First-principles data

unsupported 8-cation-layer ZrO2 (-101) slab cleaved from the monoclinic P21/c phase, 3 O per face in a 35 Å² surface unit cell, each replaced with 2 F
functional: one-shot HSE06 on r²SCAN+rVV10 orbitals and geometries
remark: not checked against measurements; the k-mesh can miss a band edge
average ionization potential of the two surfaces: 9.18 eV
electron affinity averaged over both surfaces: 3.69 eV
calculated energy band gap (counting any surface states): 5.49 eV

a free-standing (001) film of 4 cation layers cut from polar orthorhombic (Pca21) Hf0.5Zr0.5O2, polar axis c, Hf and Zr in alternate planes, with 1 × (F⁻ added on the positive face and O replaced by F on the negative face) per 26 Å² cell
functional: HSE06 on r²SCAN+rVV10 geometries
remark: not checked against measurements; the k-mesh can miss a band edge
surface ionization energy at the positive end of the polarization: 7.12 eV
ionisation energy at the polarisation's negative face: 8.14 eV
EA of the positively polarized surface: 2.27 eV
electron affinity (EA) on the face with negative polarisation charge: 3.29 eV
calculated energy band gap (counting any surface states): 4.85 eV

free-standing (011) slab of polar orthorhombic (Pca21) HfO2 with 6 cation layers, c as the polar axis, unpassivated
functional: one-shot HSE06 on r²SCAN+rVV10 orbitals and geometries
remark: not checked against measurements; it may have no barrier to the lower form; only metastable; the k-mesh can miss a band edge
surface ionization energy at the positive end of the polarization: 5.76 eV
ionisation energy at the polarisation's negative face: 7.07 eV
EA of the positively polarized surface: 1.42 eV
electron affinity (EA) on the face with negative polarisation charge: 2.73 eV
calculated energy band gap (counting any surface states): 4.34 eV